Task: estimate the LDA on r2SCAN+rVV10 geometries result for an m-ZrO2 (001) slab in vacuum (P21/c, 6 cation layers) (2×1, no adsorbates, 2 Nd_Zr + 1 V_O / 54 Å², dopants in the outermost cation layer) (remark: not checked against measurements; includes a lasting rearrangement of the host).
Answer: Nd solution energy with hexagonal Nd2O3 as source and monoclinic ZrO2 as sink -0.485 eV per Nd and vacuum-level step change ΔΔE_vac (doped minus undoped, dopant side minus opposite side) -1.80 eV